Computed values

Formula & Symmetry & Case & Functional & Remark & Result \\
\hline
Ga3Se4 & P-43m & neutral C interstitial, 28-atom cell & WC & - & density of states within about 0.4 eV of the Fermi level 0.237 states/eV per atom \\
rhombohedral Pd$_{5}$Ni & No. 155 & Ag$_\text{Pd}$ defect (next to 3 Ni and 9 Pd), 1/20 substitution & DFT (r2SCAN) & - & density of states within about 0.4 eV of the Fermi level 1.152 states/eV per atom; spin polarisation near the Fermi level -40.00 %; net spin moment of the cell 9.745 μB; largest spin moment on one atom 1.258 μB \\
TaRhNiZn & I-4m2 & (100) surface, 5.8 Å film & hybrid DFT (HSE06) & - & calculated band gap 0.00 eV \\
cubic Sr$_{2}$HgGe & No. 225 & Va$_\text{Sr}$ (q = 0) defect, 32-atom simulation cell, with respect to the elemental phases & PET-MAD-S 1.6 (machine-learned potential) & - & formation energy 2.04 eV \\
(11$\bar{2}$0) trigonal TiNiAl$_{2}$ surface & No. 156 & 8.4 Å thick & DFT (r2SCAN) & - & surface energy 1.48 J/m² \\
monoclinic Y$_{4}$AlS$_{6}$ & No. 5 & - & LAK & doubtful: it includes the strain energy of another functional's geometry & energy of mixing from Al5S6 and Y5S6 in the C2/m structure 71.74 meV/atom \\
monoclinic RhPO$_{5}$ & No. 15 & - & PBEsol+DMFT & - & largest lasting moment of a d shell in the paramagnet 0.433 μB; largest instantaneous moment of a d shell 1.494 μB \\
Na2CaPbCl6 & R3 & - & DD-r2SCANH & - & calculated widest gap near the Fermi level 7.048 eV; calculated gap between filled and empty levels 7.048 eV \\
orthorhombic PuCo$_{2}$Si$_{2}$ & No. 69 & Co$_\text{Pu}$ (q = 0) defect, 30 atoms per supercell & DFT (r2SCAN) & - & density of states within about 0.4 eV of the Fermi level 0.727 states/eV per atom; spin polarisation near the Fermi level 11.19 %; net spin moment of the cell 3.839 μB; largest spin moment on one atom 4.889 μB \\
orthorhombic MgVO$_{3}$ & No. 63 & Mo$_\text{Mg}$ defect, Mo doping level: 16.7% & rMS-RPBEl & - & net spin moment of the cell 8 μB; largest spin moment on one atom 1.972 μB \\
WRh$_{2}$Co & - & thin film exposing the (100) face, ~8 Å slab cut parallel to the {0001} planes of the hexagonal parent structure & HISS & - & net magnetic moment 0.34 μB per atom \\
(11$\bar{2}$0) rhombohedral Ga$_{2}$AlBAs$_{4}$ surface & No. 160 & 5.8 Å thick & hybrid DFT (HSE06) & - & electron affinity 4.34 eV \\
cubic Ca$_{4}$Ir & No. 221 & Va$_\text{Ca}$ (q = 0) defect (2-fold site), 40 atoms per supercell & mBEEF & - & density of states within about 0.4 eV of the Fermi level 0.609 states/eV per atom \\
monoclinic Cu$_{2}$In$_{2}$Sb & No. 12 & - & optB86b-vdW & - & density of states within about 0.2 eV of the Fermi level 0.348 states/eV per atom \\
hexagonal Ti$_{2}$SnN & No. 194 & Va$_\text{Ti}$ (q = 0) defect, 32 atoms per supercell & SCAN+rVV10 & - & density of states within about 0.4 eV of the Fermi level 0.598 states/eV per atom \\
TaSi2 & P3212 & Pb substituting for Si, 1 in 18 & DFT (r2SCAN) & - & lattice constant a 4.831 Å; lattice constant c 6.621 Å; mean distance from the doped site to its 14 nearest neighbours 2.941 Å; change in volume per atom 3.275 % \\
(110) Heusler Co$_{2}$MnGa surface & - & 8.0 Å thick & DFT (PBEsol) & - & density of states within about 0.2 eV of the Fermi level 0.996 states/eV per atom; spin polarisation near the Fermi level 23.54 %; largest spin moment on one atom 3.138 μB \\
Y2Ir4Ge3Si & P-4m2 & neutral Si vacancy, 40-atom cell, from the pure elements & SevenNet-0 (machine-learned potential) & - & formation energy 2.06 eV \\
(001) tetragonal YCu$_{4}$P$_{2}$ surface & No. 136 & 5.6 Å thick & DFT (r2SCAN) & - & mean distance to the nearest neighbour 2.379 Å; distance between the film's outermost nuclei 4.046 Å; shortest distance between two atoms 2.298 Å \\
hexagonal RuIr$_{3}$ & No. 187 & Pt$_\text{Ir}$ defect (next to 12 Ir), 1/27 substitution & TASK & - & density of states within about 0.4 eV of the Fermi level 0.973 states/eV per atom \\
monoclinic CaPd$_{2}$P$_{2}$ & No. 10 & Va$_\text{Ca}$ (q = 0) defect, 30-atom simulation cell, with respect to the elemental phases & r2SCAN+SOC & doubtful: it includes the strain energy of another functional's geometry & formation energy 3.16 eV \\
tetragonal HfTiZn$_{2}$ & No. 123 & Nb$_\text{Ti}$ defect, 1/8 substitution & hybrid DFT (HSE06) & - & calculated gap between filled and empty levels 0.000 eV \\
SnPtO4 & I41md & (110) surface, 4.6 Å film & HISS+SOC & - & calculated band gap 2.90 eV \\
orthorhombic TaW$_{2}$SnS$_{8}$ & No. 44 & F$_\text{i}$ (q = 0) defect, 24 atoms per supercell & r2SCAN+rVV10 & doubtful: the cells may differ in a second way, such as a distortion that only some of them made, so their differences needn't come from the stated change & density of states within about 0.4 eV of the Fermi level 0.094 states/eV per atom \\